Simulation summary

According to r2SCAN+rVV10, polar orthorhombic (Pca21) HfO2 with La on 6.25% of the cation sites and compensating vacancies on 1.56% of the O sites ((001) film at 0% biaxial strain, one quasi-random Hf30La2O63 cell) has an average Born effective charge of La of 4.29 e, an average Born effective charge of Hf of 5.18 e and an average Born effective charge of O of -2.60 e.

According to r2SCAN+rVV10, monoclinic (P21/c) ZrO2 with La on 3.12% of the cation sites and H on 1.56% of the anion sites (stress-free, one quasi-random Zr31LaO63H cell) has an average Born effective charge of La of 4.21 e, an average Born effective charge of Zr of 5.29 e, an average Born effective charge of O of -2.66 e and an average Born effective charge of H of -0.94 e.